DFT results

Within r²SCAN+rVV10, the reaction O-H* + BCl3 + H2O → O-BCl2* + HCl + H2O (first ligand exchange) on α-cristobalite SiO2(101) with 4.9 single silanols per nm² (1.63 nm² cell) (remark: this method missed its lab check on barriers) is found to have an E_a from an intermediate of 0.52 eV, an E_TS relative to the separated reactants of -1.46 eV, a reverse activation energy from an intermediate of 0.49 eV and an overall E_a (max. rise from any state to a later state, incl. desorption) of 1.36 eV.
The reaction GeH3Cl(g) → GeH3* + Cl* (dissociative adsorption) at two bonded surface atoms (bare Ge and bare Ge) on H/Ge(110) surface, H-covered everywhere but the reaction site (surface cell area 1.36 nm²) was studied in r²SCAN+rVV10 (remark: this method missed its lab check on barriers), where its activation barrier relative to the adsorbed state equals 0.36 eV, its transition state energy with respect to the isolated reactants equals -0.10 eV, its reverse barrier height E_b,rev equals 1.91 eV and its overall energy barrier (largest rise from any state to a later one) equals 0.36 eV.
Within HSE06-D3(BJ)//r²SCAN+rVV10, the reaction Fe(CO)5 → Fe(CO)4* + CO (neutral ligand's displacement) on NH2/NH-terminated β-Si3N4(0001) (6.0 NH2 nm⁻², 6.0 NH nm⁻²) (surface cell area 1.50 nm²) (remark: not checked against measurements) is found to have an activation barrier relative to the adsorbed state of 1.61 eV, a transition state energy with respect to the isolated reactants of 1.12 eV, a reverse activation barrier measured from the adsorbed final state of 0.73 eV and an effective energy barrier including the desorption step (largest climb from any state to any later state) of 1.61 eV.
Within HSE06-D3(BJ)//r²SCAN+rVV10, the etch step (*Cl)(*O)(*OH)2AlCl2 → the surface without it + AlCl3(g) (AlCl3 leaving; once the site has reacted with 3 HCl) on bare amorphous Al2O3 (at the Al that starts bonded to O at 1.87, O at 1.94, O at 1.99, Cl at 2.25, Cl at 2.35 and Cl at 2.43 Å, whose 1.94 Å bond breaks, whose 1.87 Å bond breaks, whose 1.99 Å bond breaks, 1.11 nm² cell) (remark: not checked against measurements; a higher saddle may lie on the way; it's only for a move to another site; one patch of a glass that a learned potential made; the saddle covers only part of the step; the saddle may be that of another motion) is found to have an E_a from an intermediate of 0.93 eV, an energy barrier for the reverse reaction, starting from an intermediate of 0.53 eV and an overall E_a (max. rise from any state to a later one, incl. desorption) of 3.15 eV.